First-principles data

According to r2SCAN with HSE06 band edges, a Se antisite on the As site in β-LiAsSe$_{2}$ has a unpaired electrons (charge +1) of 0.00, a unpaired electrons (charge 0) of 1 and a unpaired electrons (charge -1) of 0.00.

At the r2SCAN with HSE06 band edges level, interstitial Co in YCoO3 (space group Pnma) (remark: further charges may be stable) shows a unpaired electrons (charge +3) of 0.00, a unpaired electrons (charge +2) of 3 and a unpaired electrons (charge +1) of 4.

At the r2SCAN with HSE06 band edges level, a substitutional Fe impurity at the Zn site in rhombohedral Zn$_{3}$InGaO$_{6}$ (space group R3m, No. 160) (3a site at (0, 0, 0.12)) (remark: further charges may be stable) shows a unpaired electrons (charge +2) of 4 and a unpaired electrons (charge +1) of 5.

At the r2SCAN+rVV10 with HSE06 band edges level, interstitial O in SI2O6 (space group C2/c) (remark: further charges may be stable) shows a unpaired electrons (charge +1) of 1, a unpaired electrons (charge 0) of 0.00 and a unpaired electrons (charge -2) of 0.00.

According to r2SCAN with HSE06 band edges, an interstitial H atom in monoclinic Cu$_{2}$HfTe$_{2}$Se (space group C2/m, No. 12) has a unpaired electrons (charge +1) of 0.00, a unpaired electrons (charge 0) of 1 and a unpaired electrons (charge -1) of 0.00.

At the r2SCAN with HSE06 band edges level, Sc vacancy in orthorhombic LaScO3 (space group Pnma) shows a unpaired electrons (charge +3) of 0.00, a unpaired electrons (charge +2) of 1, a unpaired electrons (charge +1) of 0.00 and a unpaired electrons (charge -3) of 0.00.

According to r2SCAN with HSE06 band edges, a vacant Ti site in monoclinic barium orthotitanate (remark: further charges may be stable) has a unpaired electrons (charge +3) of 1, a unpaired electrons (charge +2) of 0.00, a unpaired electrons (charge +1) of 1, a unpaired electrons (charge 0) of 0.00, a unpaired electrons (charge -2) of 0.00 and a unpaired electrons (charge -3) of 1.

According to r2SCAN with HSE06 band edges, a substitutional N impurity at the O site in barium tungstate-II (4e Wyckoff site, (x, y, z) = (0.22, 0.73, 0.55)) has a unpaired electrons (charge +3) of 0.00, a unpaired electrons (charge +2) of 1, a unpaired electrons (charge +1) of 0.00, a unpaired electrons (charge 0) of 1 and a unpaired electrons (charge -1) of 0.00.